Simulation summary

| crystal | system | method | remark | result |
|---|---|---|---|---|
| single gas-phase pair of neutral S and Ar atoms | lowest electronic state found, relative to the separated-atom limit | scalar-relativistic PBE0 | not checked against measurements | interaction energy (1 Å apart) 81.96 eV; interaction energy (1.1 Å apart) 51.91 eV; interaction energy (1.2 Å apart) 32.78 eV; interaction energy (1.3 Å apart) 20.73 eV; interaction energy (1.4 Å apart) 13.17 eV; interaction energy (1.5 Å apart) 8.440 eV |
| an isolated pair of neutral Cs atoms | lowest electronic state found, relative to the separate atoms | scalar-relativistic ωB97M-V | not checked against measurements | interaction energy (3.75 Å apart) -0.295 eV; interaction energy (4 Å apart) -0.441 eV |
| single gas-phase pair of neutral As and Br atoms | lowest electronic state found, relative to the separated-atom limit | scalar-relativistic LDA | not checked against measurements | interaction energy (1.2 Å apart) 55.58 eV; interaction energy (1.3 Å apart) 35.34 eV; interaction energy (1.4 Å apart) 21.67 eV; interaction energy (1.5 Å apart) 12.48 eV; interaction energy (1.6 Å apart) 6.355 eV; interaction energy (1.8 Å apart) -0.277 eV |
| single gas-phase pair of neutral C and Mg atoms | lowest electronic state found, relative to the separated-atom limit | scalar-relativistic r²SCAN | not checked against measurements | interaction energy (0.7 Å apart) 76.49 eV; interaction energy (0.8 Å apart) 49.63 eV; interaction energy (0.9 Å apart) 33.75 eV; interaction energy (1 Å apart) 23.68 eV; interaction energy (1.1 Å apart) 16.64 eV; interaction energy (1.2 Å apart) 11.30 eV |